First-principles data

Ni(CO)4 on Ni/Si-terminated NiSi(111) with 2.6 preadsorbed N(CH3)2 per nm², slab cell with a surface area of 1.16 nm² / rev-vdW-DF2 / Ni–C bond length in the adsorbate: 1.81 Å / C–O bond length in the adsorbate: 1.15 Å
Ni(CH2CHCH) on Al/Ni-terminated NiAl(110) with 6.4 preadsorbed Al(CH3) per nm², slab cell with a surface area of 0.94 nm² / rev-vdW-DF2 (remark: the layer rearranges into a higher form than its reference, and a lower one may exist; an adsorbed state may be short-lived) / Ni–C bond length in the adsorbate: 2.04 Å